DFT results

B1WC gives HgMg4SeTe4 in Cm (at 4.5 GPa) a calculated minimum direct energy gap of 2.406 eV. GGA-PBEsol gives La3Y2LuO9 (lanthanum yttrium lutetium oxide) in P3m1 ((10-10) plane strained biaxially by -0.75%) an E_strain of 0.581 meV atom⁻¹ and a mean biaxial stress (tension positive) of -0.748 GPa. N12 predicts that the Fe-Pt-Ni compound Fe5PtNi6 in Cmmm has an electronic density of states near the Fermi level (within about 0.4 eV) of 0.923 states/eV per atom, a spin polarisation near the Fermi level of -45.39 % and a largest local spin magnetic moment μ_spin of 2.609 μ_B. r²SCAN gives TiAsTe4 in P2/m a R at 589 nm of 38.56 %, a refractive index at a wavelength of 589 nm of 2.990, an Im(ñ) at 589 nm of 1.883, a refractive index at a wavelength of 193 nm of 1.037 and an Im(ñ) at 193 nm of 1.140. OFR2 predicts that PTeSe3 in P21/m (P = 6 GPa) has a volume of 21.0 Å³/atom. BEEF-vdW gives the Pr-Ag-Ga compound PrAg2Ga2 in I4/mmm a volume of 21.7 Å³/atom. r²SCAN predicts that the Ir-Ni compound Ir5Ni3 in I-4m2 ((001) plane strained biaxially by -0.8%) has a calculated VBM–CBM gap of 0.00 eV. rVV10 gives C4Se6 in P21/c a minimum optical phonon frequency ω_min at the Γ point (imaginary modes negative) of 36.91 cm⁻¹.